compound & experiment & method & formation enthalpy [eV atom⁻¹] \\
\hline
MnP-type palladium monosilicide & formation enthalpy = -57.8 kJ/mol & DFT-PBEsol & -0.6 \\
full-Heusler VCo$_2$Sn & - & DFT-PBEsol & -0.1 \\